Calculations on a (11-20)-oriented slab of Y3C (thickness ≈ 7 Å, La substituted for the outermost Y) with DFT-HSE06 yield a D(E) averaged from about 0.2 eV below to about 0.2 eV above E_F of 0.618 states/eV per atom.

With DFT-r2SCAN, we obtain for HfRuNiSi2 (I-4m2) a D(E) averaged from about 0.2 eV below to about 0.2 eV above E_F of 0.420 states/eV per atom.

With DFT-r2SCAN, we obtain for a monoclinic Ag3TeS3(001) slab (P2_1/m, monoclinic) (film thickness 8.1 Å) a D(E) averaged from about 0.2 eV below to about 0.2 eV above E_F of 0.288 states/eV per atom.

With DFT-r2SCAN, we obtain for a (110) film of Ca5ZnIn4 (about 8 Å thick, with Cd for the outermost In) (remark: doubtful) a D(E) averaged from about 0.2 eV below to about 0.2 eV above E_F of 0.699 states/eV per atom.

With DFT-PBEsol, we obtain for tetragonal TiSiSb (P4/nmm, tetragonal) a D(E) averaged from about 0.2 eV below to about 0.2 eV above E_F of 0.448 states/eV per atom, a Voigt–Reuss–Hill shear modulus of 99.23 GPa, an E_Hill of 233.8 GPa, a stiffness matrix element C11 of 224.2 GPa, a stiffness matrix element C12 of 81.16 GPa and a stiffness matrix element C13 of 62.27 GPa.

With LDA (VWN), we obtain for a tetragonal Pt2CuZn(100) slab (I4/mmm, tetragonal) (film thickness 9.9 Å) a D(E) averaged from about 0.2 eV below to about 0.2 eV above E_F of 0.359 states/eV per atom.

With vdW-DF2, we obtain for a (010)-oriented slab of TaIr2 (thickness ≈ 12 Å, Au substituted for the outermost Ir) a D(E) averaged from about 0.2 eV below to about 0.2 eV above E_F of 0.622 states/eV per atom.

Calculations on a (10-10)-oriented slab of Mg3RhCu2In3 (slab thickness of about 13 Å, surface indexed in the ordered cell) with AM05 yield a D(E) averaged from about 0.2 eV below to about 0.2 eV above E_F of 0.375 states/eV per atom.

Calculations on orthorhombic ruthenium diboride with DFT-PBEsol yield a D(E) averaged from about 0.2 eV below to about 0.2 eV above E_F of 0.215 states/eV per atom.

With DFT-PBEsol, we obtain for the (110) surface of ScZr4N5 (I4/m) (15.2 Å film) a D(E) averaged from about 0.2 eV below to about 0.2 eV above E_F of 0.299 states/eV per atom.

Calculations on a rhombohedral HfZr2NbN4(11-20) slab (R-3m, rhombohedral) (film thickness 8.0 Å) with r2SCAN+SOC yield a D(E) averaged from about 0.2 eV below to about 0.2 eV above E_F of 0.557 states/eV per atom.

With DFT-PBEsol, we obtain for the (001) surface of TaPt4 (I4/m) (11.7 Å film) a D(E) averaged from about 0.2 eV below to about 0.2 eV above E_F of 0.760 states/eV per atom.

Calculations on a tetragonal BaCa4Zn(110) slab (P4/mmm, tetragonal) (film thickness 8.1 Å) with DFT-r2SCAN (remark: doubtful) yield a D(E) averaged from about 0.2 eV below to about 0.2 eV above E_F of 1.160 states/eV per atom.

With vdW-DF, we obtain for tetragonal Rh5CoAl4 (P4/mmm, tetragonal) a D(E) averaged from about 0.2 eV below to about 0.2 eV above E_F of 0.575 states/eV per atom, a spin polarisation near the Fermi level of -66.01 % and a largest on-site spin moment of 2.009 μB.

With DFT-HSE06, we obtain for a monoclinic Ag8Al3(100) slab (C2/m, monoclinic) (film thickness 8.8 Å) a D(E) averaged from about 0.2 eV below to about 0.2 eV above E_F of 0.260 states/eV per atom.

With DFT (LDA), we obtain for tetragonal Pd4As (P-42_1c, tetragonal) a D(E) averaged from about 0.2 eV below to about 0.2 eV above E_F of 0.594 states/eV per atom.

Calculations on a (110) film of V2MoPd (about 11 Å thick) with DFT-HSE06 yield a D(E) averaged from about 0.2 eV below to about 0.2 eV above E_F of 0.650 states/eV per atom.

With AM05, we obtain for a (0001)-oriented slab of Mn2Bi3 (roughly 9 angstroms thick) a D(E) averaged from about 0.2 eV below to about 0.2 eV above E_F of 0.777 states/eV per atom, a spin polarisation near the Fermi level of -12.14 % and a largest on-site spin moment of 4.149 μB.

With DFT-r2SCAN, we obtain for a (110)-oriented slab of iron disilicide (thickness ≈ 8 Å, Cr substituted for the outermost Fe) a D(E) averaged from about 0.2 eV below to about 0.2 eV above E_F of 0.606 states/eV per atom, a spin polarisation near the Fermi level of -5.29 % and a largest on-site spin moment of 3.087 μB.

With DFT-HSE06, we obtain for an orthorhombic Mn5Ge(100) slab (Cmmm, orthorhombic) (film thickness 3.7 Å) a D(E) averaged from about 0.2 eV below to about 0.2 eV above E_F of 0.428 states/eV per atom, a spin polarisation near the Fermi level of -29.93 % and a largest on-site spin moment of 3.975 μB.

With DFT-r2SCAN, we obtain for a tetragonal WPd5Cu4(110) slab (P4/mmm, tetragonal) (film thickness 7.9 Å) a D(E) averaged from about 0.2 eV below to about 0.2 eV above E_F of 0.662 states/eV per atom.

With r2SCAN-L, we obtain for cubic CaZn (Pm-3m, cubic) a D(E) averaged from about 0.2 eV below to about 0.2 eV above E_F of 0.669 states/eV per atom and a Fermi velocity averaged over the Fermi surface of 6.467 10⁵ m/s.

With DFT-r2SCAN, we obtain for a monoclinic CsBiN(010) slab (C2/m, monoclinic) (film thickness 8.1 Å) a D(E) averaged from about 0.2 eV below to about 0.2 eV above E_F of 0.642 states/eV per atom.

Calculations on the (10-10) surface of ScZr3Ru4 (R-3m) (3.9 Å film) with DFT-HSE06 yield a D(E) averaged from about 0.2 eV below to about 0.2 eV above E_F of 0.685 states/eV per atom.